Computed values

In the lab, unstrained ZnS (cubic, F-43m) shows a band gap of 3.8 eV (single crystal).
Q: What does SCAN+rVV10 give for cubic zinc sulphide (-1% uniaxial strain along [001])?
A: The calculated lowest direct bandgap is 2.677 eV.

Task: estimate the hybrid DFT (HSE06) result for cubic Mo3Cr (Pm-3n, cubic).
Answer: average DOS within approximately ±0.2 eV of the Fermi level 0.272 states/eV per atom

Q: What does DFT (r2SCAN) give for orthorhombic Be2Hg2STe3 (Pmm2, orthorhombic)?
A: The calculated lowest direct bandgap is 0.535 eV.

Task: estimate the SevenNet-l3i5 (machine-learned potential) result for monoclinic NaY2AgSe4 (P2/m, monoclinic) (-3% uniaxial strain along [010], other dimensions held) (remark: without LO-TO splitting).
Answer: highest phonon wavenumber at q = 0 (without LO–TO splitting) 218 cm^-1

Task: estimate the DFT (PBEsol) result for LaMnFeSn2 (I-4m2) (remark: not the ground state).
Answer: calculated E_gap 0.00 eV

Task: estimate the PET-OMAD-S (machine-learned potential) result for Ba2RhVO6 (Fm-3m).
Answer: longitudinal sound speed in the polycrystalline material 6.460 km/s, v_t (polycrystal) 3.566 km/s and θ_D from the mean sound velocity 513.9 K

Q: What does r2SCAN+D3(BJ)-ATM+SOC give for Pd5Zn (C2/m)?
A: The average DOS within approximately ±0.4 eV of the Fermi level is 1.063 states/eV per atom.

Q: What does PET-OMAD-S (machine-learned potential) give for tetragonal SiGe9 (I-4m2, tetragonal) (+1.6% uniaxial strain along [110])?
A: The average volume per atom is 22.6 Å^3/atom.

Q: What does DFT (r2SCAN) give for tetragonal strontium hafnate (+0.75% biaxial strain in the (110) plane)?
A: The average volume per atom is 13.8 Å^3/atom.

Task: estimate the EAM (force field) result for triclinic Mo4Ag (P-1, triclinic).
Answer: average volume per atom 16.2 Å^3/atom

Q: What does SCAN+rVV10 give for tetragonal BiSeO (I4/mmm, tetragonal) (+1% uniaxial strain along [001])?
A: The elastic strain energy is 0.535 meV per atom and the uniaxial normal stress (compression negative) is 0.978 GPa.

Q: What does rVV10 give for Mo2SSeTe2 (Pm) (on the lattice of Ti2SSeTe2)?
A: The average DOS within approximately ±0.2 eV of the Fermi level is 0.488 states/eV per atom.

Task: estimate the optB88-vdW result for hexagonal RbAlSi (P-6m2, hexagonal) (remark: doubtful).
Answer: harmonic average of the effective mass of holes over crystal directions 0.243 m_e

As measured, GaAs (F-43m) has a thermal conductivity of 0.45 W/(cm K) (n-type), a thermal conductivity of 48 W/(m K) and a thermal conductivity of 0.46 W/(cm K) (300 K).
Task: estimate the PET-OMAD-S (machine-learned potential) result for tetragonal gallium(III) arsenide (GaAs) (P4_2/mnm, tetragonal).
Answer: directionally averaged lattice thermal conductivity κ_L at 300 K 15.24 W/(m·K), lattice thermal conductivity perpendicular to the c axis at 300 K 13.36 W/(m·K), c-axis component of the lattice thermal conductivity tensor at 300 K 18.99 W/(m·K) and κ_l,avg (300 K, no isotope scattering) 15.43 W/(m·K)

Task: estimate the r2SCAN+SOC result for hexagonal WPt5 (P-62m, hexagonal) (at 6 GPa).
Answer: average DOS within approximately ±0.2 eV of the Fermi level 0.976 states/eV per atom

Task: estimate the hybrid DFT (HSE06) result for tetragonal In2SbTe (P4/mmm, tetragonal).
Answer: average DOS within approximately ±0.2 eV of the Fermi level 0.288 states/eV per atom, mean Fermi velocity ⟨v_F⟩ 10.65 10⁵ m/s, G_VRH 26.37 GPa, polycrystalline Young's modulus (Hill) 67.82 GPa, C11 82.12 GPa and C12 51.39 GPa